DFT (LDA) gives the BCT-zinc oxide(1 0 0) surface (d_slab = 11.0 Å) an electron affinity of 4.66 eV. When ZnO (P63mc) is measured, the electron affinity is 4.3 eV.
RPBE gives the GaAlBi2(11-20) surface (P3m1) (d_slab = 8.9 Å) an electron affinity of 3.64 eV.
r2SCAN+D3(BJ) gives a free-standing 2D crystal of rhombohedral antimony triiodide (2L) a mean distance to the nearest neighbour of 3.012 Å, a height between the outermost atoms of 10.54 Å and a mean spacing of the layers of 6.986 Å.
DFT (LDA) gives the NiCo2Ge2(11-20) surface (P3m1) (d_slab = 3.8 Å) a mean distance to the nearest neighbour of 2.330 Å, a distance between the film's outermost nuclei of 2.221 Å and a shortest distance between two atoms of 2.308 Å.
DFT (PBEsol) gives TiW2 (Fmmm) (remark: doubtful: it includes the strain energy of another functional's geometry) a formation energy of -0.02 eV/atom.
MEAM (force field) predicts that FeCoNi2 (P4mm) has a bulk modulus of 192 GPa.
DFT (PBE) predicts that Ti2NbAl9 (P-1) (remark: doubtful: it relaxed to a cell whose proportions differ from the given one's by over 8%) has a density of states within about 0.4 eV of the Fermi level of 0.367 states/eV per atom.
DFT (r2SCAN) gives the KH2N(1 0 0) surface (P42/ncm) (d_slab = 9.9 Å) a distance between the film's outermost nuclei of 10.61 Å and a shortest distance between two atoms of 1.026 Å.
HSEsol predicts that In5PAs4 (Cm) has a calculated widest gap near the Fermi level of 0.434 eV and a calculated gap between filled and empty levels of 0.434 eV.
PET-OMAD-S (machine-learned potential) gives the 2H-zinc sulfide(10-10) surface (d_slab = 9.8 Å) a surface energy of 0.46 J/m2.
DFT (PBE) gives P_Ge (next to 3 Si and 1 Sn) in SnSi2Ge3 (P3m1) (doped with 16.7% phosphorus) a lattice constant a of 4.122 Å, a lattice constant c of 9.829 Å, a mean distance from the doped site to its 4 nearest neighbours of 2.460 Å and a change in volume per atom of -1.424 %.
PBE+D3(BJ) predicts that a sheet of Sc2SeTe2 (R-3m) (2 layers) has a mean distance to the nearest neighbour of 2.818 Å, a height between the outermost atoms of 16.40 Å and a mean spacing of the layers of 9.712 Å.
rSCAN predicts that titanium dioxide (P6222) has an electron effective mass of 1.21 m_e. In the lab, TiO2 (anatase, I41/amd) shows an electron mass of 1 m_e (single crystal).
DFT (PBE) gives the silica(0 1 0) surface (Pna21) (d_slab = 7.1 Å) a mean distance to the nearest neighbour of 1.590 Å, a distance between the film's outermost nuclei of 6.187 Å and a shortest distance between two atoms of 1.527 Å.
DFT (PBE) gives magnesium metasilicate (C2/m) a density of 3.546 g/cm³, a mean distance to the nearest neighbour of 1.787 Å, a lattice constant a of 10.79 Å, a lattice constant b of 2.829 Å, a lattice constant c of 6.377 Å and a β of the conventional cell of 105.1 °. Experimentally, MgSiO3 (phase not stated) has a density of 3.28 g/cm³.
MEAM (force field) predicts that the molybdenum(0 0 1) surface (Im-3m) (d_slab = 6.3 Å) has a surface energy of 2.95 J/m2. In the lab, Mo (bcc, Im-3m) shows a mean surface energy of 2.2 J/m².
hybrid DFT (HSE06) predicts that the (100) surface of Mg6SiSnGe (Imm2) (6.9 Å film) (remark: doubtful: the step to a band edge, which was taken from another method's bands, may not hold here) has a calculated band gap of 0.25 eV.
SCAN gives As_Se in Pb2SSe (Pm) (doped with 25% arsenic) (remark: doubtful: the moment doesn't fit the electron count, so bands are partly filled on this k-mesh) a net spin moment of the cell of 0.610 μB and a largest spin moment on one atom of 0.121 μB.
DFT (LDA) gives the W3Mo(0 1 0) surface (Cmmm) (d_slab = 8.9 Å) a mean distance to the nearest neighbour of 2.654 Å, a distance between the film's outermost nuclei of 6.534 Å and a shortest distance between two atoms of 2.641 Å.
revPBE gives GaAlNP (P3m1) a calculated band gap of 0.00 eV.
DFT (PBE) gives FeWCoNi (Cmme) a density of states within about 0.4 eV of the Fermi level of 0.826 states/eV per atom, a spin polarisation near the Fermi level of -22.33 % and a largest spin moment on one atom of 1.721 μB.
PET-MAD-S 1.6 (machine-learned potential) predicts that the thallium indium disulfide-II(11-20) surface (R-3m) (d_slab = 5.8 Å) has a surface energy of 0.48 J/m2.
hybrid DFT (HSE06) gives a neutral Pb vacancy in rock-salt PbSe (Fm-3m) (32-atom cell) (remark: doubtful: differences from other cells or methods may come from unequal k-meshes, smearings or other settings) a net spin moment of the cell of 2 μB and a largest spin moment on one atom of 0.091 μB.
HSE06@PBE gives a neutral O interstitial in In3GaTeSe3 (P3m1) (32-atom cell) a calculated widest gap near the Fermi level of 1.083 eV and a calculated gap between filled and empty levels of 1.083 eV.
PBE+D3(BJ) gives P_Se in 1T-hafnium diselenide (1 of 18 replaced) (remark: doubtful) a substitution energy of 1.72 eV.
MACE-MPA-0 (machine-learned potential) gives AuSbTe2 (R3m) an elastic constant C44 of 11.36 GPa, a Poisson's ratio (Hill average) of 0.271, a longitudinal speed of sound in a polycrystal of 2.204 km/s, a transverse speed of sound in a polycrystal of 1.234 km/s and an elastic Debye temperature of 133.1 K.
DFT (PBE) predicts that Nb2TiC3 (P-3m1) has a density of states within about 0.4 eV of the Fermi level of 0.339 states/eV per atom.
DFT (PBEsol) predicts that a (001)-oriented film of iron (~9 Å thick, outermost Fe replaced by Cu) has a work function of 4.29 eV.
optB88-vdW predicts that TaSnS4 (P2/m) has a volume of 22.5 Å³/atom.
DFT (r2SCAN) gives Au_Pd in Heusler LiPd2Ge (Fm-3m) (1 of 16 replaced) a density of states within about 0.4 eV of the Fermi level of 0.420 states/eV per atom.
DFT (PBEsol) predicts that MnNi2TiO6 (R3) has a lattice constant a of 4.905 Å and a lattice constant c of 13.51 Å.
DFT (PBE) predicts that Ta_Hf in HfSSe (P3m1) (1 of 9 replaced) (remark: doubtful: it includes the strain energy of another functional's geometry) has a substitution energy of 2.06 eV.